Simulation summary

With EV93, we obtain for orthorhombic manganese disulfide (space group No. 42) a density of states within about 0.2 eV of the Fermi level of 0.560 states/eV per atom, a mean Fermi velocity of 2.630 10⁵ m/s, a spin polarisation near the Fermi level of 81.52 % and a largest spin moment on one atom of 1.273 μB. As measured, MnS2 (pyrite, Pa-3) has an ordered moment of 5 μB (for Mn).

Calculations on triclinic Al3 As3 In1 Sb1 (space group No. 1) with r²SCAN yield a transverse speed of sound in a polycrystal of 2.906 km/s and an elastic Debye temperature of 325.8 K.

Calculations on rhombohedral In4 Se8 Sn1 (space group No. 160) with HSE12s yield a calculated band gap of 0.46 eV.

Calculations on MoW3Te8 (space group Imm2) (-1% biaxial strain in the (010) plane) with r²SCAN+rVV10 yield a lattice constant a of 3.511 Å, a lattice constant b of 28.60 Å, a lattice constant c of 6.081 Å, a density of 9.074 g/cm³, a mean distance to the nearest neighbour of 2.719 Å and a shortest distance from W to its first shell of neighbours of 2.718 Å.

Calculations on Co2PdSiO4 (space group Fmm2) with r²SCAN yield a volume of 11.7 Å³ per atom.

Calculations on rhombohedral ordered Si0.375Ge0.625 (space group No. 160) with PBEsol yield a mean electron mass of 0.27 electron masses.

With rev-vdW-DF2, we obtain for beta-indium monoselenide (at p = 1 GPa) a volume of 29.0 Å³ per atom.

Calculations on rhombohedral Ag1 Al2 Cu3 Pt2 (space group No. 160) with SG4 yield a density of states within about 0.2 eV of the Fermi level of 0.292 states/eV per atom.

With PET-OMat-S (machine-learned potential), we obtain for tetragonal Bi1 Na1 Sb1 Zn1 (space group No. 139) an energy of formation of -0.13 eV per atom.

Calculations on trigonal Al2 C2 Nb1 Zr3 (space group No. 156) with HSE06 yield a lowest optical phonon at the zone centre (negative if imaginary) of 75.62 cm⁻¹.

Calculations on orthorhombic Al1 Cu1 Ti2 (space group No. 47) ((001) in-plane biaxial strain of -1.5%) with PET-OMat-S (machine-learned potential) yield a volume of 15.1 Å³ per atom.

With PET-OMAD-S (machine-learned potential), we obtain for monoclinic C1 Mo1 Si2 W1 Y2 (space group No. 8) (+1% uniaxial deformation along [001]) a volume of 17.2 Å³ per atom.